Computed values

Formula  Space group  System  Functional  Remark  Result
reaction Mo(N(CH3)2)4* → Mo(CH3NCH2)(N(CH3)2)3* + H* on Mo(110)  -  -  harmonic transition-state theory on r²SCAN+rVV10//rev-vdW-DF2  the same calculation in rev-vdW-DF2 missed its lab check on barriers  log10 of the forward rate constant in s⁻¹ at 200 °C 9.6; log10 of the forward rate constant in s⁻¹ at 300 °C 10.2; log10 of the forward rate constant in s⁻¹ at 400 °C 10.6; log10 of the site-normalized backward rate constant in s⁻¹ at unit coverages, 300 °C -2.7; reactive sticking coefficient at 300 °C (log10) 0.0
InP  F-43m  interstitial Cu at the intrinsic stacking fault on (111), charge +1  r²SCAN (VASP)  not checked against measurements; uncertain by about 0.005 eV from the potential step across the fault  minimum segregation energy over sites in the planar fault, for the side of the polar fault on which the defect has the lower energy, negative if bound to the fault -0.008 eV
amorphous SiO2 with 4.1 OH per nm²  -  etch step (*O)3SiF + CF4(g) → (*O)2SiF2 + *OCF3 (CF4 breaking the Si-O back bond), at the Si that starts bonded to F at 1.56, O at 1.61, O at 1.62 and O at 1.63 Å, whose 1.63 Å bond breaks, 1.45 nm² cell  r²SCAN+rVV10  one patch of a glass that a learned potential made; one site of one small amorphous model; the surface is metastable, as it has a lower form  ΔZPE‡ (relative to the adsorbed state) -0.01 eV; zero-point vibrational energy (ZPVE) contribution to the transition state energy relative to isolated reactants 0.00 eV; zero-point contribution to the adsorption energy of the reactant 0.01 eV; ZPE correction to the reaction energy (separated reactants → product) 0.01 eV
an extra Mo atom in amorphous SiO2 with one OH group to six Si  -  charge +2, Fermi level at mid-gap, mean over cells' lowest sites  r²SCAN+rVV10 on r²SCAN geometries  not checked against measurements; the glass is a bond-switching model; the glass settled further in some cells  formation energy in the Mo-rich limit (bulk Mo reference) 4.05 eV; solution energy relative to a free Mo atom -1.94 eV
gaseous RuCl2(CO)  -  name: carbonyldichlororuthenium  binary-encounter-Bethe (BEB) theory on Hartree-Fock orbitals with an ωB97M-V threshold  not checked against measurements; Hartree-Fock's electronic state may differ from DFT's  σ_max (total electron-impact ionization) 12.9 Å²; position of the maximum in the electron ionisation cross-section 79 eV
Cu(100) surface carrying 15.8 adsorbed hydrogen atoms per nm², with no termination before adsorption  -  reaction H(g) → H(surface), 1.01 nm² surface cell  RPBE//r²SCAN+rVV10  r2SCAN+rVV10 missed its lab check; a rebuilt layer, which a real surface needn't reach  average reaction energy from zero to this coverage -2.22 eV
gaseous Mo(C4H6)(CO)  -  name: (butadiene)(carbonyl)molybdenum  ωB97M-V//ωB97X-D3(BJ)  -  Mo 4d contribution to the hole orbital after ionisation without geometry relaxation 77 %; C 2p contribution to the hole orbital after ionisation without geometry relaxation 12 %; O 2p contribution to the hole orbital after ionisation without geometry relaxation 7 %; root-mean-square orbital radius r_rms of the electron removed by vertical ionization 1.6 Å
the Σ17 (530)[001] symmetric tilt grain boundary in diamond-cubic C  -  -  r2SCAN  not checked against measurements  grain boundary energy per unit area 3.875 J/m2; ΔV/A 0.09 Å
amorphous oxide with a metal composition of In:Ga:Zn = 5:1:3  -  O atom (neighbours Zn at 1.98 Å (which has 5 O), Zn at 2.06 Å (4 O), In at 2.13 Å (5 O), In at 2.17 Å (6 O)), pristine, quenched model 1, 1 eV broadening, energies calibrated against the measured ZnO peak  r²SCAN with half a core hole  such values missed their lab check; a learned potential made the glass  X-ray absorption onset E_onset at the O K edge (0.25 Mb criterion) 531.78 eV; centre of gravity of the oxygen K-edge X-ray absorption spectrum over 528–548 eV 538.47 eV; oxygen K-edge absorption peak energy (1st of 3 peaks) 533.6 eV; energy of the 2nd of 3 maxima in the oxygen K-edge X-ray absorption spectrum 536.9 eV; O K-edge photoabsorption peak location (no. 3 of 3) 540.7 eV
4H-SiC  P6_3mc  complex of an As atom occupying a Si lattice site and a C-site vacancy, hk pair with h on the Si sublattice and k on the C sublattice, net magnetic moment 1 μB when the charge is 0 and 0 μB when it is -1  HISS  such values missed their lab check  PL FWHM (0 K, hole capture, initial charge -1) 0.36 eV
gaseous CoHCl  -  name: chlorohydridocobalt  B2GP-PLYP-D3(BJ)//ωB97X-D3(BJ)  not checked against measurements  IE_v 10.82 eV; adiabatic IP (cation undergoes rearrangement) 8.31 eV; vertical EA 2.23 eV; AEA 2.23 eV; anion vertical detachment energy 2.26 eV
a 5-layer stack of GaSe in AbbA CaaC AbbA CaaC AbbA stacking  -  sites lettered from the bottom, anions in capitals  LDA  not checked against measurements  difference in mean electrostatic potential at the atomic sites (layer 2 minus layer 1, counted from the bottom) 43.8 mV; difference in mean electrostatic potential at the atomic sites (layer 3 minus layer 2, counted from the bottom) -33.1 mV; difference in mean electrostatic potential at the atomic sites (layer 4 minus layer 3, counted from the bottom) 33.1 mV; difference in mean electrostatic potential at the atomic sites (layer 5 minus layer 4, counted from the bottom) -43.8 mV
one Ru atom on suspended single-layer 1H-TaS2 containing one Ta vacancy  -  -  RPBE on rev-vdW-DF2 geometries  the same calculation in r2SCAN+rVV10 missed its lab check  adsorption energy at the most stable site, relative to the isolated atom (positive = bound) 10.48 eV; energy at the global minimum site vs. adatom on the pristine sheet -6.38 eV
a shorted capacitor of tetragonal (P4mm) PbTiO3 (001) between Pt(001) electrodes  -  16 cation planes thick, ending in TiO2 below and PbO above, fcc Pt strained to fit the film, abrupt single-domain model  RPBE on r²SCAN+rVV10 geometries  not checked against measurements; a band edge is near the Fermi level in r2SCAN+rVV10, so carriers may spill into the film  difference in electron barrier height averaged over both contacts (upward minus downward polarisation) 0.31 eV
amorphous form of InGaZnO4  -  O atom (neighbours Ga at 1.92 Å (which has 6 O), In at 2.10 Å (6 O), In at 2.12 Å (6 O)), pristine, quenched model 6, 1 eV broadening, energies calibrated against the measured ZnO peak  r²SCAN with a full core hole  such values missed their lab check; a learned potential made the glass  X-ray absorption onset E_onset at the O K edge (0.25 Mb criterion) 531.74 eV; centre of gravity of the oxygen K-edge X-ray absorption spectrum over 528–548 eV 538.43 eV; oxygen K-edge absorption peak energy (1st of 3 peaks) 533.5 eV; energy of the 2nd of 3 maxima in the oxygen K-edge X-ray absorption spectrum 535.6 eV; O K-edge photoabsorption peak location (no. 3 of 3) 538.5 eV
monoclinic ZrO2  P21/c  Ge on Zr's site, charge +1, spin 1/2, about C1 symmetry, nucleus: O with 1 Ge at 1.88 Å and 2 Zr at 2.15 to 2.28 Å, 2.62 Å from the atom with the most spin  HSE06  -  ¹⁷O hyperfine coupling (A_xx + A_yy + A_zz)/3 -3.23 MHz; ¹⁷O dipolar hyperfine coupling T (A∥ = a_iso + 2T) -6.67 MHz; C_Q(¹⁷O) -5.32 MHz; η_EFG 0.64; atomic spin population (Voronoi partitioning) 0.035 electrons; atomic s spin population ρ_s (PAW sphere) 0.001 electrons
cubic BAs  F-43m  La on B's site, neutral, La relaxed off the site, 1e20 defects/cm³  r²SCAN + T-matrix and Boltzmann transport  this method missed its lab check; rough, as an atom is too loosely held to be harmonic; its structure depends on the supercell's size  lattice thermal conductivity at 300 K with defect scattering from the mass difference only 133 W/(m K); lattice thermal conductivity κ_L at 300 K including only the force-constant perturbation of the defect 89.9 W/(m K)
the gas-phase reaction SiH3I → SiHI + H2  -  -  r²SCAN+rVV10//PBE0-D3(BJ)  not checked against measurements  reaction enthalpy at 298 K 198.5 kJ/mol
neutral Kr atom interacting with a neutral I atom in vacuum  -  lowest-energy state found, ratio of the interatomic potential to the unscreened nuclear repulsion  scalar-relativistic r²SCAN  not checked against measurements  screening function of the repulsive pair potential at 0.7 Å 0.0246; screening function of the repulsive pair potential at 0.8 Å 0.0172; screening function of the repulsive pair potential at 0.9 Å 0.0122; screening function of the repulsive pair potential at 1 Å 0.00896; screening function of the repulsive pair potential at 1.1 Å 0.00674; screening function of the repulsive pair potential at 1.2 Å 0.00513
clean Ru(0001)  -  reaction [C2H5O]* + MoO2Cl2 → Cl* + [C2H5O]MoO2Cl at a full inhibitor layer of ethanol (bound by EtOH → C2H5O* + ½ H2; 5.7 per nm²), 1.57 nm² supercell  optB88-vdW//r²SCAN+rVV10  not checked against measurements  reaction energy with the products still adsorbed, referenced to the separated reactants -1.13 eV; reaction energy from the separated reactants to the separated products -0.05 eV
Mn-for-Cu substitution at the Σ5 (310)[001] STGB of θ-CuAl2  -  solute replacing Cu at the GB plane, 0.91 nm² of boundary per solute atom  r2SCAN  not checked against measurements  segregation energy relative to a substitutional site in bulk CuAl2 (negative = favorable segregation) 0.10 eV
H⁻ + Cl channel in DEA to gaseous HCl  -  -  ωB97M-V//ωB97X-D3(BJ)  not checked against measurements  thermodynamic threshold (T = 0 K) 3.63 eV
the reaction Ti(N(CH3)2)2N* → Ti(N(CH3)2)N* + N(CH3)2* on N/Ti-terminated TiN(100)  -  -  r²SCAN+rVV10//rev-vdW-DF2  the same calculation in rev-vdW-DF2 missed its lab check  transition-state energy relative to the adsorbed reactant 2.03 eV
the reaction CH2NH2* → CHNH2* + H* on Si-terminated TaSi2(10-12)  -  -  rev-vdW-DF2  not checked against measurements; the surface itself rearranges  reaction energy with each species adsorbed separately 0.36 eV